{"compound": "Ni3In2Se2 shandite", "system": "-2.25% biaxial strain parallel to (11-20)", "method": "r²SCAN+rVV10", "cell volume per atom [Å3/atom]": 16}